Computed values

## α-cristobalite SiO2(101) with 4.9 single silanols per nm², band of the bend of OH bonded to Si (mixed with the Si-O stretch of OH bonded to Si; motion of the slab's own bonds; the lower in wavenumber of 2 such; one mode per cell) at the reacting site after the step O-SiMe3* + [AlMe2(OiPr)]2 → O-Al2Me3(OiPr)2* + SiMe4 (earlier: SiMe3(NMe2) binds at O-H and loses NMe2 as HNMe2), 1.6 nm² cell
r2SCAN+rVV10 results
remark: such values missed their lab check in r2SCAN+rVV10; the product may have lower forms
harmonic frequency: 887 cm⁻¹